Computed values

Formula  Space group  Theory  Strongest IR peak position [cm^-1]  IR intensity of the most intense mode [km/mol]  Total integrated IR intensity [km/mol]  Wavenumber of the highest-lying longitudinal polar phonon [cm^-1]
BaAg2SiSe2S2  No. 5  r2SCAN+rVV10 and r2SCAN  474  530  2138  534
Sr4CaO5  No. 87  r²SCAN  210  3100  6438  493
Ba2CaB2S6  No. 12  r²SCAN  839  2117  5876  888
Cu3TaTe2Se2  No. 35  r2SCAN+rVV10 and r2SCAN  275  58.8  156  279